Simulation summary

| Compound | Method | ε$_{static}$ |
|---|---|---|
| Be ZIF with Cl at position 2 and N at 4 and 5 | PBE perturbation theory with r²SCAN-D4 force constants | 2.07 |